Calculated properties

amorphous SiO2 with 4.1 OH per nm², band of the Si-O stretch of OH bonded to Si (the lower in wavenumber of 2 such; 2 modes per cell) at the reacting site after the step O-H* + SiMe3(OEt) → O-SiMe2(OEt)* + CH4, 1.5 nm² cell by rev-vdW-DF2 (remark: such values missed their lab check in r2SCAN+rVV10; one small patch, and a learned potential made the glass; the product may have lower forms) => intensity-weighted average harmonic wavenumber 925 1/cm